1. KTlSr<sub>2</sub>Br<sub>6</sub> in R3: r2SCAN+rVV10 nearest neighbours (Sr–Br) 3.00 Å, nearest neighbours (K–Br) 3.24 Å, nearest neighbours (Tl–Br) 3.29 Å